First-principles data

Be₂KRbCl₆ [C2/c]
functional: r2SCAN+rVV10
me*: 0.48 m_e

Ca₂NaKCl₆ [R3]
functional: r2SCAN+rVV10
me*: 0.47 m_e

Al₃CuAs₂Se₂ [P-4m2]
functional: r2SCAN
me*: 0.44 m_e

ZnTmCsSe₃ [Cmcm]
functional: r2SCAN+rVV10
me*: 0.56 m_e

K4As2Se5 [P21/c]
functional: r2SCAN+rVV10
me*: 3.80 m_e

CuNa₄KO₂Te [P4/mmm]
functional: r2SCAN
me*: 0.87 m_e

U₂CrLi₃S₆ [P-1]
functional: r2SCAN
me*: 5.00 m_e

CrCuBaS₃ [Cmcm]
functional: r2SCAN
me*: 0.91 m_e

C9H8Cl3NO2 [P-1]
functional: r2SCAN+rVV10
me*: 4.00 m_e

Nb₂CuLaO₇Cl [P4/mmm]
functional: r2SCAN
me*: 3.20 m_e

MnSb₄O₆Cl₂ [P2₁2₁2₁]
functional: r2SCAN+U
me*: 1.30 m_e

C₃₄H₂₄Cl₂O₆ [P-1]
functional: r2SCAN+rVV10
me*: 5.80 m_e

VMgP₂O₇ [P-1]
functional: r2SCAN+U
me*: 0.64 m_e

CuBi₂CsS₄ [Cmc2₁]
functional: r2SCAN+rVV10
me*: 0.33 m_e

olivine-type GaYCaO₄
functional: r2SCAN
me*: 0.46 m_e

AuNaH₂ [R-3m]
functional: r2SCAN
me*: 0.29 m_e